DFT results

HfLi2O6W (space group #5) / GGA-PBE / shortest O–X distance (X in the first shell) 1.920 Å / longest O–X distance (X = first-shell neighbor) 2.163 Å